First-principles data

monolayer Bi2Te3 on VS2; r2SCAN+rVV10; work per unit area to rigidly separate the interface: 0.285 J m⁻²; vertical separation d_z at the interface: 3.326 angstrom; work function Φ of the contact: 5.636 eV; VL shift on addition of the two-dimensional layer: -0.386 eV